According to CCSD(T)//ωB97X-D3(BJ), the gas-phase dissociative electron attachment e⁻ + CoOF2 → CoF2⁻ + O (remark: not checked against measurements; some of this molecule's thresholds have a large triples correction; spin-contaminated) has a thermodynamic threshold (T = 0 K) of 0.15 eV.